First-principles data

crystal; space group; system; functional; remark; result
Ge₃Si; P3m1; under biaxial strain of +2.4% in the (0001) plane; PBEsol; -; "lattice constant a 4.056 Å; lattice constant c 12.94 Å; density 4.433 g/cm³; mean distance to the nearest neighbour 2.449 Å; shortest distance from Si to its first shell of neighbours 2.424 Å; longest distance from Si to its first shell of neighbours 2.461 Å"
PbGe₂Se₃; P3̄m1; -; PBE; -; lowest optical phonon at the zone centre (negative if imaginary) -73.12 cm⁻¹
K₂Hg₃Ge₂Te₈; C2; -; PBE; -; "density 5.255 g/cm³; mean distance to the nearest neighbour 2.777 Å; lattice constant a 11.05 Å; lattice constant b 9.709 Å; lattice constant c 10.87 Å; β of the conventional cell 91.08 °"
HfZrTi₂Si₄; Pm; -; SevenNet-0 (machine-learned potential); without LO-TO splitting; top optical phonon 380 cm-1
InGaAl₂O₆; R3; -; MACE-MPA-0+D3(BJ) (machine-learned potential); -; lowest optical phonon at the zone centre (negative if imaginary) 155.6 cm⁻¹
GeSi₃; P2/m; under biaxial strain of +2.4% in the (001) plane; PBEsol; -; "energy relative to the unstrained cell 13.92 meV/atom; mean in-plane stress, positive in tension 4.388 GPa"
Ga₂AlAs₃; I4̄m2; -; PBEsol; -; volume 23 Å³/atom
YTaO4; P21; -1% biaxial strain in the (001) plane; PBEsol; -; "hole mass (harmonic mean over directions) 1.786 m_e; energy relative to the unstrained cell 2.818 meV/atom; mean in-plane stress, positive in tension -3.674 GPa"